Simulation summary

[r2SCAN+rVV10] clean Ru(0001), tetrakis(dimethylamido)hafnium adsorbed on a full inhibitor layer of hexanethiol (bound by HexSH → C6H13S* + ½ H2; 5.7 per nm²), less one molecule per cell,, cell footprint 1.57 nm²: minimum molecule–inhibitor H–H distance = 2.17 angstrom, height of the precursor's Hf relative to the undisturbed layer's topmost non-H atom = 2.3 angstrom, total Bader charge of the adsorbed molecule = 0.01 e